Calculated properties

Task: estimate the optB88-vdW//r2SCAN+rVV10 result for the reaction Ge2H6 → GeH2(GeH3)* + H* on clean p(2×2)-reconstructed Si(100) surface with asymmetric dimers (1.18 nm² cell) (remark: r2SCAN+rVV10 missed its lab check on barriers; a lower path may exist).
Answer: activation energy from the adsorbed state 0.23 eV and apparent barrier (transition state vs. separated reactants) -0.53 eV

Q: What does HSE06-D3(BJ)//r2SCAN+rVV10 with a CCSD(T) cluster correction give for the reaction O-H* + SiMe3(NHSiMe3) → O-SiMe2(NHSiMe3)* + CH4 (first ligand exchange) on α-cristobalite SiO2(101) with 4.9 single silanols per nm² (1.63 nm² cell) (remark: r2SCAN+rVV10 missed its lab check on barriers)?
A: The energy barrier relative to the adsorbed reactants is 2.05 eV, the ΔE‡ relative to separated reactants is 1.03 eV, the reverse activation energy relative to the adsorbed products is 3.52 eV and the overall kinetic barrier (largest E_later − E_earlier over all pairs of states, counting desorption) is 2.05 eV.

Q: What does ωB97M-V//r2SCAN+rVV10 give for the reaction N-H* + Hf(OtBu)4 → N-Hf(OtBu)3* + tBuOH (Hf(OtBu)4 = tetrakis(tert-butoxo)hafnium) at a full inhibitor layer of acetylacetone (enol) (bound by Hacac + NH2* → C5H7O2* + NH3; 3.4 per nm²) on amorphous Si3N4 surface with 4.3 NH2 nm⁻² and 4.3 NH nm⁻² (1.16 nm² cell) (remark: not checked against measurements; crowded by its periodic images; from a constrained structure, not a true saddle; its edge-sharing tetrahedra may be unusually reactive; one patch of a glass that a learned potential made; other bonds change too; the slab has a lower form)?
A: The activation energy from the adsorbed state is 7.88 eV.

Q: What does ωB97M-V//r2SCAN+rVV10 give for the reaction Ge-H* + PH3 → Ge-PH2* + H2 on Si0.5Ge0.5(100)-(2×1), with one H on each dimer atom (1.22 nm² cell) (remark: r2SCAN+rVV10 missed its lab check on barriers; one random arrangement of the alloy)?
A: The activation energy from the adsorbed state is 2.66 eV and the apparent barrier (transition state vs. separated reactants) is 2.36 eV.